[Mn(HO2)3(H2O)3]− in water, octahedral, sextet, ligand bound by 2 O and 1 OH, protonated at O ×2 and coordinated O; ligand, in any protonation state: peroxide by B3LYP-D4/C-PCM with 12 explicit outer waters -> mean bond length from Mn to the ligand's O 2.146 Å, mean bond length from Mn to the ligand's OH 2.268 Å, mean bond length from Mn to water 2.260 Å, number of hydrogen bonds donated to the outer waters 6, number of hydrogen bonds accepted from the outer waters 8